DFT results

compound, space group, system, theory, result
In2CdS4, P-3m1, -, r2SCAN, calculated Kane energy of the transition across the least direct gap 0.00 eV; calculated height of the onset of absorption above the band gap 0.58 eV
SbSiSe3, R-3, -, r2SCAN+rVV10, calculated Kane energy of the transition across the least direct gap 0.82 eV; calculated height of the onset of absorption above the band gap 0.47 eV
AgLaSe2, P21/c, "gap: HSE06, wavelength: 589, thickness: 500", r2SCAN, calculated Kane energy of the transition across the least direct gap 1.83 eV
K16O9, Immm, -, r2SCAN, calculated Kane energy of the transition across the least direct gap 0.01 eV
C3N4, P-6m2, -, r2SCAN+rVV10, calculated Kane energy of the transition across the least direct gap 0.03 eV
KBaSiP2, Fmmm, "gap: HSE06, wavelength: 589, thickness: 50", r2SCAN, calculated Kane energy of the transition across the least direct gap 0.40 eV
Rb2Na2BeP2, R-3m, "gap: HSE06, wavelength: 589, thickness: 500", r2SCAN, calculated Kane energy of the transition across the least direct gap 0.00 eV
Ba3ONBr, P3m1, -, r2SCAN+rVV10, calculated Kane energy of the transition across the least direct gap 0.01 eV; calculated height of the onset of absorption above the band gap 0.52 eV
ZnBaAsH, P3m1, -, r2SCAN, calculated Kane energy of the transition across the least direct gap 0.53 eV; calculated height of the onset of absorption above the band gap 0.20 eV
RbCsBr6, I422, -, r2SCAN, calculated Kane energy of the transition across the least direct gap 3.07 eV
NbNa3SeS3, R3m, -, r2SCAN+D3, calculated Kane energy of the transition across the least direct gap 0.90 eV
PtCs2Cl4F, P4/mmm, -, r2SCAN+rVV10, calculated Kane energy of the transition across the least direct gap 0.00 eV
MgBe2P2, P-3m1, -, r2SCAN, calculated Kane energy of the transition across the least direct gap 0.00 eV
TiPdCa2O6, P21/m, "gap: HSE06, wavelength: 589, thickness: 500", r2SCAN, calculated Kane energy of the transition across the least direct gap 0.00 eV
NbSr3LiN4, Pnna, -, r2SCAN, calculated Kane energy of the transition across the least direct gap 0.04 eV
PtTl2Cl6, Fm-3m, "gap: HSE06, wavelength: 589, thickness: 500", r2SCAN+rVV10, calculated Kane energy of the transition across the least direct gap 0.00 eV
K2NiP2, Cmcm, -, r2SCAN+rVV10, calculated Kane energy of the transition across the least direct gap 0.00 eV
InNaK2P2, Ibam, -, r2SCAN+rVV10, calculated Kane energy of the transition across the least direct gap 2.28 eV; calculated height of the onset of absorption above the band gap 0.16 eV
BaSb2O6, P-31m, -, r2SCAN, calculated Kane energy of the transition across the least direct gap 0.02 eV
NbTiSbO6, P21/c, -, r2SCAN, calculated Kane energy of the transition across the least direct gap 0.00 eV
CdCaPCl, P-3m1, -, r2SCAN+rVV10, calculated Kane energy of the transition across the least direct gap 0.00 eV
TaI2Cl2, Immm, -, r2SCAN, calculated Kane energy of the transition across the least direct gap 0.04 eV; calculated height of the onset of absorption above the band gap 0.62 eV
WMgSr2N4, I-4, -, r2SCAN, calculated Kane energy of the transition across the least direct gap 0.81 eV
YOBr3, Cmc21, -, r2SCAN+rVV10, calculated Kane energy of the transition across the least direct gap 0.00 eV